DFT results

Compound, Symmetry, Functional, Enthalpy of formation [eV atom⁻¹]
Cr₃CaK₄F₁₂, R3̄, r2SCAN+rVV10, -3.1
Si₃O₄, C2, r²SCAN, -2.6
Zr₃AlN₅, P6̄m2, r²SCAN, -1.5
pyrochlore Os₂Ca₂O₇, -, r²SCAN, -2.0
Rh₂PtSe₅, P1̄, r2SCAN+rVV10, -0.5
PdNbS₃, Pm, r2SCAN+rVV10, -0.9
Ti₂Hf₃N₆, C2/m, r²SCAN, -1.8
Nb₃TiSe₆, P6₃22, r2SCAN+rVV10, -1.2
L10 GaFeNi₂, -, r²SCAN, -0.2
RuCr₂Sb₆, P2₁/c, r2SCAN+rVV10, -0.1
Mg₂O, P3̄m1, r²SCAN, -1.8
ScFeSe₃, Cmme, r2SCAN+rVV10, -1.1